First-principles data

compound, space group, case, functional, remark, result
alpha-Al2O3, R-3c, "F on O's site, charge -1, F relaxed off the site, like an interstitial beside a vacancy", PBEsol, -, on-site spring constant k_min of fluorine in the most compliant direction 7.5 eV/Å²; intermediate principal on-site spring constant k_mid of fluorine 9.1 eV/Å²; on-site spring constant k_max of fluorine in the direction of greatest stiffness 18.9 eV/Å²
Si(111):H (1 H per top Si), -, "etch step (*Si)Si(OH)3 + HF(g) → *SiH + SiF(OH)3(g) (HF breaking the last Si-Si back bond), simulation cell of 1.15 nm²", transition-state theory on HSE06-D3(BJ)//r2SCAN+rVV10, r2SCAN+rVV10 missed its lab check on barriers, log10 of the reaction rate per free site in s⁻¹ from the gas phase at 1 Torr and 25 °C -18.1; log10 of the reaction rate per free site in s⁻¹ from the gas phase at 1 Torr and 250 °C -9.5; log10 of the reaction rate per free site in s⁻¹ from the gas phase at 1 Torr and 600 °C -4.9; base-10 logarithm of the first-order rate constant in s⁻¹ for reaction of the adsorbed reactant at 25 °C -15.8; base-10 logarithm of the first-order rate constant in s⁻¹ for reaction of the adsorbed reactant at 250 °C -3.8; base-10 logarithm of the first-order rate constant in s⁻¹ for reaction of the adsorbed reactant at 600 °C 2.5
gaseous HfF⁻, -, "triplet, anion of: hafnium monofluoride", B2GP-PLYP-D3(BJ)//ωB97X-D3(BJ), "the singlet is spin-contaminated, so the true gap is probably about twice this; more diffuse functions might bind the anion more; the ion is at best metastable", relative electronic energy of the singlet (triplet = 0) 0.17 eV
isolated Rh adatom on the bare GaAs(110) surface, -, adsorbate–surface reactions permitted, rev-vdW-DF2, "the same calculation in r2SCAN+rVV10 missed its lab check; it reacts with the surface, and a lower structure may well be missing", Eb = E_slab + E_atom − E_slab+atom 4.83 eV
gas-phase reaction ZnMe2 + HF → ZnMeF + CH4, -, -, CCSD(T)//PBE0-D3(BJ), not checked against measurements, reaction enthalpy ΔHr at T = 298 K -95.7 kJ mol⁻¹
BPSG oxide with atomic ratios B/Si = 3/14 and P/Si = 2/14 (simulation cell Si28B6P4O75), -, "reaction Si-O + H2 → Si-H + H-O of one molecule with one Si-O bond, single reaction site picked for a low TS: breaking bond 1.61 Å, first shell of attacked Si 4 O, first shell of leaving O 2 Si, angle at leaving atom 149°", r2SCAN+rVV10, not checked against measurements; the glass is a bond-switching model, relative energy ΔE of the reactant complex (free gas + empty glass = 0) 0.12 eV
Ag, Fm-3m, "isolated [111] nanowire with a diameter of 0.47 nm, made, 7 atoms in one repeat length", PBEsol + non-self-consistent spin-orbit coupling on rescaled r2SCAN geometries, "run without spin, though it may be magnetic", "electronic density of states at the Fermi energy, N(EF) 0.997 states/(eV atom)"
interstitial O near the a-HfO2/a-SiO2 interface, -, "2.2 Å into the amorphous SiO2 from interface 2, bonded to 1 O + 1 Si at charge 0, bonded to 1 Hf + 1 Si at charge -2, Fermi level at the VBM of amorphous HfO2, against O2 molecules", r2SCAN, one site in one model; includes a wider rearrangement of the stack; the defect moves or rebonds away from this site; not converged with the cell's size; not checked against measurements, E_form(q = -1) 1.67 eV
Al3Zr, Pm-3m, stoichiometric crystal, RPBE + transition-state theory with r2SCAN vibrations, the same calculation in r2SCAN missed its lab check on diffusion in compounds; a lower path may exist, "activation energy for net-transport (non-tracer) diffusion of whole formula units at 300 °C 2.27 eV; log10 D of whole formula units (D in cm²/s, net transport, not tracer) at 100 °C -31.8; log10 D of whole formula units (D in cm²/s, net transport, not tracer) at 300 °C -20.9; log10 D of whole formula units (D in cm²/s, net transport, not tracer) at 400 °C -18.0"
rutile-structured SnO2(110) after surface fluorination to 9.3 F/nm², -, "reaction Sn(HCOO)2* + 2 F* → Sn vacancy + SnF2(HCOO)2(g) at a top Sn atom (originally bonded to 5 O and 1 F), surface area of 1.29 nm² per cell", ωB97M-V//r2SCAN+rVV10, not checked against measurements; a state may be metastable; sensitive to the slab's thickness, energy to desorb the etch product 4.69 eV
amorphous Ga-Zn oxide (Ga:Zn = 5:1), -, "O atom (bonded to 2 Ga and 1 Zn; 3.22 Å from the defect) at an O vacancy (charge 0; the missing O was bonded to 3 Ga; nearest metals Ga at 1.5 Å, Ga at 1.9 Å, Ga at 2.5 Å, Ga at 3.1 Å and Ga at 3.5 Å)", LAK on r2SCAN geometries, such values missed their lab check; a learned potential made the glass, ¹⁷O quadrupole coupling constant (C_Q) 4.37 MHz
gas-phase addition reaction of VOCl3 with HCl giving V(OH)Cl4, -, -, transition-state theory with Eckart tunneling on PBE0-D3(BJ)//ωB97X-D3(BJ), not checked against measurements; may be far slower at low pressure, "log10 rate constant (cm3 molecule-1 s-1, 100 °C, high-P limit) -27.4; log10 rate constant (cm3 molecule-1 s-1, 200 °C, high-P limit) -24.4; log10 rate constant (cm3 molecule-1 s-1, 300 °C, high-P limit) -22.4; log10 rate constant (cm3 molecule-1 s-1, 400 °C, high-P limit) -21.0"
gas-phase reaction Zr(OH)(OMe)3 → Zr(OH)(OMe)2 + OMe, -, -, ωB97M(2)//PBE0-D3(BJ), not checked against measurements, bond dissociation energy at 298 K (as an enthalpy) 468.1 kJ mol⁻¹
CuAl2 intermetallic, I4/mcm, "freestanding 1.41-nm-thick (110)-oriented thin film, [001] transport at 300 K, 13-atomic-layer slab with two Al-terminated surfaces, each cleaved 1.35 Å above the underlying Al layer, from projections onto atom-centered spheres", r2SCAN, -, proportion of the total ballistic conductance G_bal in atomic plane 1 from the top (a plane of aluminum) 7.2 %; proportion of the total ballistic conductance G_bal in atomic plane 2 from the top (a plane of aluminum) 2.9 %; proportion of the total ballistic conductance G_bal in atomic plane 3 from the top (a plane of copper) 17.1 %; proportion of the total ballistic conductance G_bal in atomic plane 4 from the top (a plane of aluminum) 3.0 %; proportion of the total ballistic conductance G_bal in atomic plane 5 from the top (a plane of aluminum) 7.2 %; proportion of the total ballistic conductance G_bal in atomic plane 6 from the top (a plane of aluminum) 3.6 %
"Br–La pair (neutral atoms, isolated)", -, "lowest electronic state found, head-on collision, vs. center-of-mass energy", scalar-relativistic r2SCAN, not checked against measurements, internuclear separation at closest approach for E = 300 eV 0.943 angstrom; internuclear separation at closest approach for E = 1000 eV 0.689 angstrom; internuclear separation at closest approach for E = 3000 eV 0.4855 angstrom
3C-SiC, -, "zirconium-for-carbon substitution (ZrC), uncharged, Zr shifted off its lattice site, akin to an interstitial next to a vacancy, 1E20 defects per cm³", HSE06 (partly with r2SCAN force constants) + T-matrix and Boltzmann transport, "the same calculation in r2SCAN missed its lab check; may not be converged in the phonon mesh; from a small supercell, whose images affect the defect strongly", lattice thermal conductivity at 300 K with defect scattering from the mass difference only 221 W/(m·K); lattice thermal conductivity at 300 K with defect scattering from force-constant changes only 198 W/(m·K)